1. monoclinic LiTlHgTe₂ in C2/m, monoclinic: r²SCAN+rVV10 atomic volume 29.7 A^3/atom
2. AcInTe2 in R-3m: r²SCAN+rVV10 atomic volume 39.1 A^3/atom
3. CsKCeBr6 in P-31c: r²SCAN+rVV10 atomic volume 42.8 A^3/atom
4. tetragonal CsK₂Ca₂Cl₇ in I4/mmm, tetragonal: r²SCAN+rVV10 atomic volume 31.1 A^3/atom
5. orthorhombic Ba₂Zn₃ in Cmce, orthorhombic: DFT-r2SCAN atomic volume 28.2 A^3/atom
6. orthorhombic Ba₂Se₃ in Cmc2₁, orthorhombic: r²SCAN+rVV10 atomic volume 32.6 A^3/atom
7. triclinic TlHg₂PdF₈ in P-1, triclinic: DFT-r2SCAN atomic volume 16.1 A^3/atom
8. cubic Mg₂RhAu in Fm-3m, cubic: DFT-r2SCAN atomic volume 15.8 A^3/atom
9. C14H8AuFeN7 in C2/m: r²SCAN+rVV10 atomic volume 11.2 A^3/atom
10. monoclinic PdAu₂Sb₄ in C2/m, monoclinic: DFT-r2SCAN atomic volume 23.7 A^3/atom
11. KFeNbSe3 in P21/m: DFT-r2SCAN atomic volume 23.5 A^3/atom
12. monoclinic Ag₃Al₅ in Cm, monoclinic: DFT-r2SCAN atomic volume 16.3 A^3/atom
13. orthorhombic Ba₂Au₅Ga₄ in Fmmm, orthorhombic: DFT-r2SCAN atomic volume 23.3 A^3/atom
14. tetragonal HfMn₂Pt₅ in I4/mmm, tetragonal: DFT-r2SCAN atomic volume 15.4 A^3/atom
15. tetragonal Ni₅Cu₂Zn in I4/mmm, tetragonal: DFT-r2SCAN atomic volume 10.9 A^3/atom
16. tetragonal IrPd₂Al₃ in P4/mmm, tetragonal: DFT-r2SCAN atomic volume 13.9 A^3/atom